First-principles data

Compound & Symmetry & System & Method & Result \\
\hline
MgMoN2 & P63mc & - & PBEsol+DMFT & long-time d-shell moment in the paramagnet (maximum over sites) 0.000 μ_B; largest equal-time local magnetic moment of any d shell 1.651 μ_B \\
Hf2MoIn & P4/mmm & - & PBEsol+DMFT & long-time d-shell moment in the paramagnet (maximum over sites) 0.081 μ_B; largest equal-time local magnetic moment of any d shell 1.679 μ_B; ratio of the quasiparticle effective mass to the band mass 1.043 \\
Ti4CN3 & Pmmm & - & PBEsol+DMFT & long-time d-shell moment in the paramagnet (maximum over sites) 0.110 μ_B; largest equal-time local magnetic moment of any d shell 1.454 μ_B; ratio of the quasiparticle effective mass to the band mass 1.158 \\
YRu2P2 & Fmmm & - & PBEsol+DMFT & long-time d-shell moment in the paramagnet (maximum over sites) 0.017 μ_B; largest equal-time local magnetic moment of any d shell 1.440 μ_B; ratio of the quasiparticle effective mass to the band mass 1.071 \\
AuCrS2 & R-3m & (10-10) plane strained biaxially by +2%, remaining dimensions unchanged & PBEsol+DMFT & long-time d-shell moment in the paramagnet (maximum over sites) 3.154 μ_B; largest equal-time local magnetic moment of any d shell 3.357 μ_B \\
LaCoPtAs2 & I-4m2 & - & PBEsol+DMFT & long-time d-shell moment in the paramagnet (maximum over sites) 0.957 μ_B; largest equal-time local magnetic moment of any d shell 1.581 μ_B; ratio of the quasiparticle effective mass to the band mass 2.753 \\
Mn2AlB2 MAB phase & - & - & PBEsol+DMFT & long-time d-shell moment in the paramagnet (maximum over sites) 0.443 μ_B; largest equal-time local magnetic moment of any d shell 1.859 μ_B; ratio of the quasiparticle effective mass to the band mass 1.599 \\
Nb6SbAl & Pm-3 & using the Nb6WAl cell parameters & PBEsol+DMFT & long-time d-shell moment in the paramagnet (maximum over sites) 0.175 μ_B; largest equal-time local magnetic moment of any d shell 1.738 μ_B; ratio of the quasiparticle effective mass to the band mass 1.121 \\
VAu4 & C2/m & - & PBEsol+DMFT & long-time d-shell moment in the paramagnet (maximum over sites) 2.781 μ_B; largest equal-time local magnetic moment of any d shell 3.099 μ_B \\
Nb & Im-3m & - & PBEsol+DMFT & long-time d-shell moment in the paramagnet (maximum over sites) 0.142 μ_B; largest equal-time local magnetic moment of any d shell 1.746 μ_B; ratio of the quasiparticle effective mass to the band mass 1.128 \\
orthorhombic VIr & - & -2.4% axial strain in the [010] direction & PBEsol+DMFT & long-time d-shell moment in the paramagnet (maximum over sites) 0.272 μ_B; largest equal-time local magnetic moment of any d shell 1.838 μ_B; ratio of the quasiparticle effective mass to the band mass 1.313 \\
ErFe2Si2 & I4/mmm & +1% (001) biaxial strain & PBEsol+DMFT & long-time d-shell moment in the paramagnet (maximum over sites) 0.355 μ_B; largest equal-time local magnetic moment of any d shell 1.708 μ_B; ratio of the quasiparticle effective mass to the band mass 1.416 \\
Ta2NbSn3Se6 & P-62m & - & PBEsol+DMFT & long-time d-shell moment in the paramagnet (maximum over sites) 0.143 μ_B; largest equal-time local magnetic moment of any d shell 1.698 μ_B; ratio of the quasiparticle effective mass to the band mass 1.024 \\
K2MnI5Br & I4mm & - & PBEsol+DMFT & long-time d-shell moment in the paramagnet (maximum over sites) 3.732 μ_B; largest equal-time local magnetic moment of any d shell 3.902 μ_B \\
Ba2CoAuN & P4/mmm & at 4.5 gigapascals & PBEsol+DMFT & long-time d-shell moment in the paramagnet (maximum over sites) 0.579 μ_B; largest equal-time local magnetic moment of any d shell 1.579 μ_B; ratio of the quasiparticle effective mass to the band mass 1.668 \\
LiNbPtZn & F-43m & - & PBEsol+DMFT & long-time d-shell moment in the paramagnet (maximum over sites) 0.047 μ_B; largest equal-time local magnetic moment of any d shell 1.782 μ_B \\
FeCu4S4 & I-42m & +3% [001] uniaxial strain, lateral dimensions fixed & PBEsol+DMFT & long-time d-shell moment in the paramagnet (maximum over sites) 2.858 μ_B; largest equal-time local magnetic moment of any d shell 3.051 μ_B \\
CuS2 & Pnnm & - & PBEsol+DMFT & long-time d-shell moment in the paramagnet (maximum over sites) 0.021 μ_B; largest equal-time local magnetic moment of any d shell 0.476 μ_B; ratio of the quasiparticle effective mass to the band mass 1.016 \\
SrLa2YRu & P4/mmm & - & PBEsol+DMFT & long-time d-shell moment in the paramagnet (maximum over sites) 0.052 μ_B; largest equal-time local magnetic moment of any d shell 1.449 μ_B; ratio of the quasiparticle effective mass to the band mass 1.015 \\
RbKAgRhH6 & P3m1 & - & PBEsol+DMFT & long-time d-shell moment in the paramagnet (maximum over sites) 0.000 μ_B; largest equal-time local magnetic moment of any d shell 1.069 μ_B \\
FeSn & Cmmm & - & PBEsol+DMFT & long-time d-shell moment in the paramagnet (maximum over sites) 1.585 μ_B; largest equal-time local magnetic moment of any d shell 2.204 μ_B; ratio of the quasiparticle effective mass to the band mass 3.916 \\
SrNb2Ir2 & I4/mmm & - & PBEsol+DMFT & long-time d-shell moment in the paramagnet (maximum over sites) 0.112 μ_B; largest equal-time local magnetic moment of any d shell 1.748 μ_B; ratio of the quasiparticle effective mass to the band mass 1.078 \\
ScNiZn4 & P-6m2 & - & PBEsol+DMFT & long-time d-shell moment in the paramagnet (maximum over sites) 0.050 μ_B; largest equal-time local magnetic moment of any d shell 0.928 μ_B; ratio of the quasiparticle effective mass to the band mass 1.080 \\
TiZr4 & R-3m & - & PBEsol+DMFT & long-time d-shell moment in the paramagnet (maximum over sites) 0.507 μ_B; largest equal-time local magnetic moment of any d shell 1.709 μ_B; ratio of the quasiparticle effective mass to the band mass 1.129 \\